{"compound": "AlMn₂W", "space_group": "Fm3̄m, #225", "system": "(110)-oriented surface, film 8.3 angstroms in thickness", "method": "DFT-LDA", "work function Φ [eV]": 4.81}
{"compound": "ZnBe₂Se₃", "space_group": "Cc, #9", "system": "(010)-oriented surface, film 5.6 angstroms in thickness", "method": "hybrid DFT (HSE06)", "CBM depth below vacuum [eV]": 3.44}
{"compound": "Re₂SSe₃", "space_group": "P1̄, #2", "method": "MS0", "electron effective mass m* [m_e]": 0.78}
{"compound": "Hf4AlGe7", "space_group": "C2", "system": "neutral Hf vacancy (next to 2 Al and 8 Ge), 48-atom cell", "method": "DFT (r2SCAN)", "average outward displacement of the defect's nearest neighbors [Å]": -0.117, "largest displacement of a host atom [Å]": 0.190}
{"compound": "chalcopyrite AlAgS₂", "space_group": "I4̄2d, #122", "system": "substitutional tin on the sulfur site (Sn_S), x_Sn = 5%", "method": "HISS", "computed E_LUMO − E_HOMO [eV]": 1.318}
{"compound": "NiHfP", "space_group": "P6̄m2, #187", "system": "substitutional aluminum on the nickel site (Al_Ni), 1/12 substitution", "method": "r2SCAN+rVV10", "mean density of states in a window of roughly ±0.4 eV centred on EF [states/eV per atom]": 0.418}
{"compound": "Ba₃OS₂", "space_group": "P3̄m1, #164", "system": "neutral native sulfur interstitial (Sᵢ), 24-atom supercell", "method": "evGW0@r2SCAN", "computed maximum gap around the Fermi energy [eV]": 3.410, "computed E_LUMO − E_HOMO [eV]": 3.410}
{"compound": "Ca6Mg2N", "space_group": "Fm-3m", "system": "neutral Ca vacancy, 36-atom cell", "method": "DFT (r2SCAN)", "mean density of states in a window of roughly ±0.4 eV centred on EF [states/eV per atom]": 0.756}
{"compound": "PbLi₂S₂Se", "space_group": "Cmc2₁, #36", "method": "DFT (PBEsol)", "formation energy from the elements [eV atom⁻¹]": -0.69}
{"compound": "Al₂NiTi", "space_group": "P3m1, #156", "method": "DFT (PBEsol)", "formation energy from the elements [eV atom⁻¹]": -0.21}
{"compound": "AlGa₂PAs₂", "space_group": "Imm2, #44", "system": "(010)-oriented surface, film 17.8 angstroms in thickness", "method": "HLE16", "IP [eV]": 6.50}
{"compound": "YLaO₄", "space_group": "Cm, #8", "system": "(010)-oriented surface, film 7.9 angstroms in thickness", "method": "r2SCAN+D3(BJ)", "CBM depth below vacuum [eV]": 0.80}
{"compound": "Cu₂SiSe₃", "space_group": "Imm2, #44", "system": "(100)-oriented surface, film 11.7 angstroms in thickness", "method": "r2SCAN+D3(BJ)-ATM", "CBM depth below vacuum [eV]": 4.74}
{"compound": "Ge₂Si₅C₅Sn₂", "space_group": "R3m, #160", "system": "substitutional lead on the germanium site (Pb_Ge) (site 2 of 2), 1/6 substitution", "method": "hybrid DFT (HSE06)", "mean density of states in a window of roughly ±0.4 eV centred on EF [states/eV per atom]": 0.123}
{"compound": "V₂Sr₃O₈", "space_group": "R3̄m, #166", "system": "substitutional indium on the strontium site (In_Sr) (10-fold site), 1/6 substitution", "method": "DFT (r2SCAN)", "remark": "doubtful: the moment doesn't fit the electron count, so bands are partly filled on this k-mesh", "total magnetization of the cell [μB]": 0.875, "max. atomic spin moment ms [μB]": 0.238}
{"compound": "UK₂O₄", "space_group": "I4/mmm, #139", "system": "(001)-oriented surface, film 6.6 angstroms in thickness", "method": "r2SCAN+SOC", "CBM depth below vacuum [eV]": 1.84}
{"compound": "YAuCuSi2", "space_group": "I-4m2", "system": "(100) surface, 6.1 Å film", "method": "DFT (r2SCAN)", "surface energy [J m-2]": 1.52}
{"compound": "Al₂SiS", "space_group": "I4̄2d, #122", "system": "(110)-oriented surface, film 11.7 angstroms in thickness", "method": "WC", "IP [eV]": 5.08}
{"compound": "H2V2O5", "space_group": "C2/m", "system": "(100) surface, 6.0 Å film", "method": "GAM", "work function Φ [eV]": 5.08}
{"compound": "Cu₃Pt₆WMo₂", "space_group": "Cmmm, #65", "method": "EAM (force field)", "volume per atom [Å^3/atom]": 14.5}
{"compound": "Ru₂SrGeAs", "space_group": "I4mm, #107", "system": "(100)-oriented surface, film 4.2 angstroms in thickness", "method": "MS-PBEl", "mean density of states in a window of roughly ±0.2 eV centred on EF [states/eV per atom]": 1.014}
{"compound": "Zn₄PtLa₅", "space_group": "P4/mmm, #123", "system": "(110)-oriented surface, film 10.5 angstroms in thickness", "method": "DFT (r2SCAN)", "computed bandgap energy [eV]": 0.00}
{"compound": "InGa₅Sb₃Bi₃", "space_group": "Pmm2, #25", "method": "DFT (PBEsol)", "volume per atom [Å^3/atom]": 31.1}
{"compound": "SnCu₄Ag", "space_group": "F4̄3m, #216", "method": "vdW-DF-C09", "mean density of states in a window of roughly ±0.4 eV centred on EF [states/eV per atom]": 0.366}